First-principles data

The initial uptake of tetrakis(tert-butoxo)hafnium with no inhibitor on bare Cu(111) vs. a-TiO2 (4.1 OH/nm²) (gas-phase precursor at a pressure of 10 Pa) was studied in transition-state theory on rev-vdW-DF2//r2SCAN+rVV10 (no better than guessing on published processes) (remark: this method missed its lab check on sticking probabilities; first steps on ideal surfaces, not a film's selectivity; one patch of a glass that a learned potential made; the limits are for a further step that takes 1 s or no time; this approach missed its lab check on selectivity; uptake on TiO2 may be too high), where its lower limit of log10 of the uptake-rate ratio Cu(111)/TiO2 at 250 °C equals -7.8, its lower limit of log10 of the uptake-rate ratio Cu(111)/TiO2 at 350 °C equals -9.7, its upper limit of the log10 uptake-rate ratio Cu(111)/TiO2 at 250 °C equals -4.9 and its upper limit of the log10 uptake-rate ratio Cu(111)/TiO2 at 350 °C equals -5.4. Within r2SCAN on r2SCAN+rVV10 geometries, an F atom (in F5Mo; bonded to Mo, and to Al of the surface; one of 3 alike) of the adsorbed product of the step MoF6 → MoF5* + F* on Al2O3(0001) (α phase, clean surface) (at a coverage of 0.73/nm²) (remark: the product may have lower forms) is found to have a Bader charge on F in the ground state of -0.77 e and a full span of initial-state F 1s XPS shifts within the set of like atoms (highest − lowest) of 0.47 eV.